DFT results

formula, space group, theory, remark, short-wavelength limit of anomalous group-velocity dispersion in a waveguide [nm]
Sr3Ca2YAlSn5O18, "P21, monoclinic", "MPB, on r2SCAN with the gap of HSE06", -, 614
eulytite (Bi4Si3O12), -, "MPB, on r2SCAN with the gap of HSE06", -, 642
CdGeS2, "R-3m, rhombohedral", "MPB, on r2SCAN with the gap of HSE06", the shortest wavelength that was tried, 1421
La2ScAlO6, P21/c, "MPB, on r2SCAN with the gap of HSE06", -, 545